{"compound": "amorphous In-Zn oxide (In:Zn = 1:2)", "system": "O atom (bonded to 1 In and 3 Zn; 3.38 Å from the defect) at interstitial H (charge -1; as a hydroxyl; nearest metals Zn at 2.2 Å, Zn at 2.4 Å, Zn at 2.5 Å, Zn at 2.5 Å and Zn at 2.6 Å)", "method": "r²SCAN", "remark": "not checked against measurements; a learned potential made the glass; it may ionize in a larger cell; metals trap two of the electrons, and in HSE06 such forms are almost never as stable as charge +1; includes a lasting rearrangement of the glass; without the cell's charged background, about 0.2 eV higher per unit of positive charge; with the core hole its sign may differ", "O 1s binding energy shift in the initial-state approximation, relative to the O mean in the pristine film [eV]": 0.23, "initial-state contribution to the O 1s binding energy shift, referenced to the same atom with no defect present [eV]": 0.27}
{"compound": "ZB indium phosphide", "system": "complex formed by a Si atom occupying an In lattice site and H in an interstitial position (Si_{In}–H_{i}), ground-state structure at each charge state q", "method": "DD-r2SCAN", "relaxation volume in charge state 0 [Å3]": -13.1, "slope of the defect formation energy versus biaxial strain in the (001) plane (tensile positive) for charge state 0 [meV/%]": 53, "strain derivative of the defect formation energy for uniaxial stress along [110] (tensile strain positive), charge state 0, minimum over defect orientations [meV/%]": 23, "rate of change of the formation energy with uniaxial-stress tensile strain along [110], q = 0, highest value over orientations [meV/%]": 29}
{"compound": "an O vacancy near the interface of HfO2/SiO2 on Si(110)", "system": "1.2 Å into the amorphous SiO2 from interface 1, the upper (110) face of Si against SiO2, at a site bonded to 2 Si, Fermi level at the VBM of Si, against O2 molecules", "method": "HISS", "remark": "one site in one model; the defect moves or rebonds away from this site; not checked against measurements", "formation energy of the 0 charge state [eV]": 5.47}
{"compound": "cleavage of the Al–N bond by HBr in water for the AlCl2(H2O)-NH2 cluster model of AlN", "system": "3 additional explicit water molecules, 1 M preassociated etchant, incoming ligand binds to the metal first", "method": "PBE0-D3(BJ)/SMD//B3LYP-D4", "remark": "this method missed its lab check; the change with temperature is unreliable; the metal has fewer neighbors than in many solids, so may react far more easily than its film; the metal may hold too few waters; ωB97M-V's barriers on metals are below measured ones", "base-10 logarithm of the per-bond Eyring rate in s⁻¹ at 80 °C and a pre-associated etchant concentration of 1 mol L⁻¹": -0.7}